Computed values

silicon (Si), N–C defect pair (NSi–CSi), charge 0, spin 1/2, about C3v symmetry, nucleus: Si with 4 Si at 2.35 to 2.36 Å, 6.14 Å from the atom with the most spin, mean of 3 alike; PBEsol on HSE06 geometries (remark: sensitive to the k-mesh); N↑ − N↓ in the atom's Voronoi cell 0.008 electrons
4H-silicon carbide, O–C defect pair (O_i–C_i), 4H polytype, charge -1, spin 1/2, about Cs symmetry, nucleus: Si with 4 C at 1.83 to 1.89 Å, 2.61 Å from the atom with the most spin, mean of 2 alike; PBEsol on HSE06 geometries; N↑ − N↓ in the atom's Voronoi cell 0.039 electrons